DFT results

O_i near the SiO$_2$/Si$_{0.75}$Ge$_{0.25}$(001) interface, Si$_{0.75}$Ge$_{0.25}$ strained to Si, 1.7 Å into the Si0.75Ge0.25 from interface 1, bonded to 3 Si at charge +2, bonded to 2 Si at charge 0
functional: HISS
remark: one site in one model; one charge is only metastable; the same calculation in HSE06 missed its lab check
transition level above valence band of Si0.75Ge0.25 (+2/0): -0.44 eV